Calculated properties

## Sc2Pd3Sn [P-3m1], (11-20) surface
r²SCAN results
remark: on (11−20), C next to Sc, H to Pd and Sc
energy barrier for CH4 dissociation from the molecularly adsorbed state (r²SCAN): 0.77 eV
r2SCAN CH4(g) dissociative chemisorption barrier: 0.557 eV
CH4 dissociation TS energy (r2SCAN): 0.56 eV